Simulation summary

crystal	system	method	remark	O 1s binding energy (referenced to the vacuum level, calibrated to one measured line) [eV]	ΔBE(O 1s) vs. the substrate peak [eV]
hydroxylated ($\bar{1}$11) surface of monoclinic HfO$_{2}$ with 2.3 terminal and 2.3 bridging OH groups per nm²	surface O atom (bonded to 3 Hf; 3.2 Å below the surface's top heavy atom; one of 3 alike)	HSE06 ΔSCF on r2SCAN+rVV10 geometries	its lab check passed, but had no case like this	535.18	-0.01